Computed values

At the r²SCAN level, a thin film exposing the (101) face of FeAu₄ (≈8-Å-thick layer, film plane {551} in the underlying cubic frame) shows a DOS within ~0.2 eV of EF of 0.459 states/eV per atom, a spin polarization near the Fermi level of -32.37 % and a maximum atom-resolved spin moment of 3.243 Bohr magnetons.